DFT results

At the PBEsol level, the (010) surface of CaSn (space group Cmcm) (22.6 Å film) (remark: doubtful: it includes the strain energy of another functional's geometry) shows a surface energy of 0.45 J/m².

At the PBE+D3(BJ) level, a two-dimensional structure of Sn3ZnO4 (space group Amm2) (2-layer stack) shows a mean distance to the nearest neighbour of 2.112 Å, a height between the outermost atoms of 7.176 Å and a mean spacing of the layers of 4.730 Å.

At the PBE level, the (11-20) surface of BiSb (space group R3m) (4.4 Å film) (remark: doubtful: it includes the strain energy of another functional's geometry) shows a surface energy of 0.19 J/m².

At the rev-vdW-DF2 level, Ga substituting for Cu in CuCo2S4 (space group I41/amd) (1 in 4) (remark: doubtful: it includes the strain energy of another functional's geometry) shows a substitution energy of -0.65 eV.

At the SevenNet-l3i5 (machine-learned potential) level, a neutral yttrium vacancy (VY) in YScInN3 (space group P3m1) (24-atom supercell, elemental reference states) shows a defect formation energy of 6.89 eV.

At the RPBE level, TaWS2Se2 (space group P-6m2) shows a density of states within about 0.4 eV of the Fermi level of 0.357 states/eV per atom.

At the PBEsol level, a neutral barium vacancy (VBa) (site 1 of 2) in Ba3ZrHf2O9 (space group P4/mmm) (cell size N_atoms = 30) shows a mean outward shift of the defect site's first shell of neighbours of 0.072 Å and a largest shift of a host atom of 0.111 Å.

At the PBE+D3(BJ) level, a neutral Ga-on-Al antisite in Ga3AlAs4 (space group Cm) (32-atom cell, from the pure elements) (remark: doubtful: it includes the strain energy of another functional's geometry) shows a defect formation energy of 0.25 eV.

According to WC, a neutral boron vacancy (VB) in AlB2-type zirconium diboride (cell size N_atoms = 24) has a density of states within about 0.4 eV of the Fermi level of 0.266 states/eV per atom.

At the r2SCAN level, a tin-for-hafnium substitution (SnHf) in ε-hafnium dihydride (substitution level 1/16) shows a substitution energy of 4.53 eV.

At the LDA level, CsRbSiBrI5 (space group Imm2) (remark: doubtful: it includes the strain energy of another functional's geometry) shows an energy of formation of -1.25 eV per atom.

According to PBEsol, MgFeO2 (space group R-3m) has an energy of formation of -1.86 eV per atom.

At the LDA level, the Al2MnCu(110) surface (space group P4/mmm) (film 5.9 angstroms in thickness) (remark: doubtful: it includes the strain energy of another functional's geometry) shows a surface energy of 1.82 J/m².

At the PBEsol level, an indium-for-germanium substitution (InGe) (site 2 of 2) in a sheet of GeAsSe (substitution level 1/8) (remark: doubtful) shows a net spin moment of the cell of 1 μB.

At the PBEsol level, ordered KLiHf0.5Ti0.5N2 (space group I-42m) shows a mean electronic relative permittivity of 5.392, a long-wavelength refractive index (mean over directions) of 2.322 and a birefringence (extraordinary less ordinary index) of -0.679.

At the PBE level, Al substituting for Si (site 2 of 3) in PbSiC2 (space group P3m1) (1 in 9) (remark: doubtful) shows a net spin moment of the cell of 0.000 μB and a largest spin moment on one atom of 0.000 μB.